Simulation summary

r²SCAN predicts that V₅Ni [#65] has an a of 4.234 angstrom, a b lattice parameter of 12.07 angstrom, a unit-cell edge length c of 2.979 angstrom, a density of 6.835 g cm⁻³, an average nearest-neighbor distance of 2.494 angstrom and a shortest interatomic distance of 2.470 angstrom.